Computed values

compound	space group	case	functional	remark	result
W3Pb intermetallic	Pm-3n	-	HSE06	-	theoretical electronic band gap 0.00 eV
AgCu	P4/mmm	-	LDA	doubtful: it includes the strain energy of another functional's geometry	ΔH_f 0.11 eV atom⁻¹
BaLuCuS2Se	Cmcm	-	PET-OMat-S (machine-learned potential)	without LO-TO splitting	highest optical phonon frequency at Γ 267 cm⁻¹
MnFe5GeGa	Amm2	+1.5% uniaxial strain along [010]	GGA-PBEsol	-	mean atomic volume 11.5 Å^3/atom
LiCu3	Pm-3m	on the lattice of AuCu3	r²SCAN	doubtful	mean magnitude of the group velocity on the Fermi surface 8.256 10⁵ m/s
Ti2N2Se	P-3m1	-	GGA-PBEsol	-	density of states within about 0.2 eV of the Fermi energy 0.170 states/eV per atom; Voigt–Reuss–Hill shear modulus 71.86 GPa; Young's modulus (Voigt–Reuss–Hill average) 188.1 GPa; single-crystal elastic constant C11 267.7 GPa; single-crystal elastic constant C12 156.5 GPa; single-crystal elastic constant C13 97.61 GPa
Ba2ZrO2Se2	I4/mmm	-	GGA-PBEsol	-	mean electronic dielectric constant ε_∞ 6.645; orientationally averaged refractive index in the long-wavelength limit 2.578
Sn7S2Se2Te3	C2/m	-3% [100] uniaxial strain	HSE06	-	theoretical electronic band gap 0.00 eV